Calculated properties

1. HfPd (space group Cmcm): DFT-r2SCAN calculated band gap including spin-orbit coupling 0.00 eV
2. Ba2VO4 (space group Pnma): r²SCAN+U average volume of barium atoms by Bader partitioning 24.0 Å³, average volume of vanadium atoms by Bader partitioning 8.3 Å³, average volume of oxygen atoms by Bader partitioning 15.9 Å³
3. MnPt2Zn6 (space group C2/m): DFT-r2SCAN saturation magnetic polarisation Js 0.39 T, spin polarisation at the Fermi level 7 %
4. Zn2Sn3O8 (space group P63mc): DFT-r2SCAN valence-band hole effective mass within the ab plane 12 m_e, m*h,∥c 5.7 m_e
5. TaNb6Al (space group Pm-3): DFT-r2SCAN bulk modulus B 175 GPa
6. B2 YbCd: DFT-r2SCAN shear modulus G 23.6 GPa, modulus of elasticity in tension 59.9 GPa, ν 0.27, theoretical density 9.04 g cm⁻³, K 43.7 GPa, elastic anisotropy index Aᵁ 2.1
7. BiUSe4 (space group C2/m): r²SCAN+rVV10 shifted to the HSE06 gap 589 nm index of refraction with vibration direction approximately normal to (100) 3.13, refractive index (589 nm, 9° from c) 3.86, RI (λ = 589 nm, close to the ac-plane normal) 3.95
8. Ca3CuZn (space group C2/m): DFT-r2SCAN Fermi-level density of states 0.73 per eV per atom
9. NiAgAu (space group P4/nmm): DFT-r2SCAN average volume of nickel atoms by Bader partitioning 10.8 Å³, average volume of silver atoms by Bader partitioning 16.5 Å³, average volume of gold atoms by Bader partitioning 18.1 Å³
10. RbAuBr2Cl (space group C2/m): r²SCAN+rVV10 formation energy -1.06 eV per atom
11. ZrFeIr4Zn2 (space group P4/mmm): DFT-r2SCAN calculated bandgap energy 0.00 eV
12. Ca2NiAs2 (space group C2/m): DFT-r2SCAN Fermi-level density of states 0.43 per eV per atom
13. K2Cu2MnBr6 (space group C2/m): r²SCAN+U+rVV10 shifted to the HSE06 gap refractive index (589 nm, 19° from c) 1.91, index of refraction along b at a wavelength of 589 nm 1.96, n(589 nm) at 13° from the a axis 1.98
14. YHfCu6 (space group Pmm2): DFT-r2SCAN shear modulus G 32.7 GPa, modulus of elasticity in tension 89.5 GPa, ν 0.37, theoretical density 8.98 g cm⁻³, K 109 GPa, elastic anisotropy index Aᵁ 0.22
15. C12H10N2O5Pb (space group Cc): r²SCAN+rVV10 single-crystal elastic constant C11 24.5 GPa, single-crystal elastic constant C12 15.9 GPa, single-crystal elastic constant C13 20.6 GPa, single-crystal elastic constant C22 24.8 GPa, single-crystal elastic constant C23 13.5 GPa, single-crystal elastic constant C33 36.2 GPa
16. SrO2 (space group C2/c): DFT-r2SCAN principal component of the electric field gradient at the strontium site 1.75 ×10²¹ V/m², asymmetry parameter of the electric field gradient at Sr 0.71, magnitude of CQ(Sr) 12.9 MHz, frequency of the uppermost Sr NQR line 2.06 MHz, principal component of the electric field gradient at the oxygen site 29.8 ×10²¹ V/m², asymmetry parameter of the electric field gradient at O 0.08
17. C11H9CdN7O4 (space group P-1): r²SCAN+rVV10 cadmium 4d occupation number per atom 10, DOS-weighted average of E − E_VBM over occupied Cd 4d states -6.47 eV, carbon 2p occupation number per atom 2.7, DOS-weighted average of E − E_VBM over occupied C 2p states -5.13 eV, oxygen 2p occupation number per atom 4.5, DOS-weighted average of E − E_VBM over occupied O 2p states -3.78 eV
18. Ba2SnVO6 (space group I4/mmm): r²SCAN+U average vanadium spin moment with its induced spin polarisation included 1 μ_B
19. FrPuF6 (space group R-3): r²SCAN+U formation energy -3.36 eV per atom
20. C12H16O4 (space group P-1): r²SCAN+rVV10 shifted to the HSE06 gap direct-transition absorption onset at α = 1 × 10⁴ cm⁻¹ 5.06 eV, calculated absorption onset relative to the band gap 0.02 eV, direct-transition absorption onset at α = 10 × 10⁴ cm⁻¹ 5.13 eV, optical absorption coefficient for vertical transitions at a wavelength of 589 nm 0.00 per μm, η_max of an ideal 0.5 μm thick solar cell (direct transitions only) 0.0 %
21. V5Ru6Ge (space group P2/m): DFT-r2SCAN ρλ along the worst axis 45.8 ×10⁻¹⁶ Ω m²
22. LiAgPtCl6 (space group P-31c): DFT-r2SCAN cell volume per atom 22.0 Å³/atom
23. Sr2GeTe2S2 (space group P21/m): r²SCAN+rVV10 c-axis electron effective mass 0.14 m_e, electron effective mass along the b axis 0.95 m_e, electron effective mass perpendicular to the bc plane 1.4 m_e
24. Tb2Ir3Ge5 (space group Ibam): DFT-r2SCAN (remark: 4f levels left out) calculated band gap including spin-orbit coupling 0.00 eV